Nb4CN3 (P-3m1) | r²SCAN | density: 7.991 g/cc | mean nearest-neighbour (NN) spacing: 2.192 Å
ordered LaAl1.5In0.5 (Pmm2) | GGA-PBEsol | density: 5.394 g/cc | mean nearest-neighbour (NN) spacing: 2.879 Å | cell parameter a: 3.798 Å | length of lattice vector b: 4.702 Å | unit-cell edge length c: 8.162 Å | average In-site bond length (3 nearest neighbors): 2.755 Å
GaBAs2 (P-6m2) | rev-vdW-DF2 | density: 4.086 g/cc | mean nearest-neighbour (NN) spacing: 2.190 Å | cell parameter a: 3.793 Å | unit-cell edge length c: 7.516 Å | average As-site bond length (3 nearest neighbors): 2.190 Å
AgAlTa6 (Pm-3), +1.5% isotropic strain within the (001) plane | DFT-LDA | density: 14.80 g/cc | mean nearest-neighbour (NN) spacing: 2.634 Å | shortest Al–X distance (X in the first shell): 2.849 Å | maximum first-shell bond length around aluminum: 2.898 Å | lattice strain perpendicular to the (001) planes: -1.004 %
ordered Ga0.5Al0.5P (Cm) | GGA-PBE | density: 3.154 g/cc | mean nearest-neighbour (NN) spacing: 2.381 Å | cell parameter a: 20.18 Å | length of lattice vector b: 3.887 Å | unit-cell edge length c: 6.390 Å | conventional unit cell angle β: 90.00 degrees
FeTe (Cmme) | rev-vdW-DF2 | density: 6.978 g/cc | mean nearest-neighbour (NN) spacing: 2.532 Å | cell parameter a: 5.185 Å | length of lattice vector b: 5.364 Å | unit-cell edge length c: 6.278 Å | average Te-site bond length (4 nearest neighbors): 2.532 Å [observed: FeTe (P4/nmm): density = 6.8 g/cm³]
C2HfSi (P3m1) | GGA-PBE | density: 7.219 g/cc | mean nearest-neighbour (NN) spacing: 1.992 Å | cell parameter a: 3.319 Å | average Hf-site bond length (4 nearest neighbors): 2.130 Å
SSeTi (P-3m1) | PBE+D3(BJ) | density: 4.583 g/cc | mean nearest-neighbour (NN) spacing: 2.476 Å | cell parameter a: 3.412 Å | unit-cell edge length c: 11.42 Å | average Ti-site bond length (6 nearest neighbors): 2.476 Å